crystal	symmetry	case	theory	computed Eg [eV]
U4B3C5	Pmm2, orthorhombic	+2.4% strain applied along the [100] axis	SG4	0.0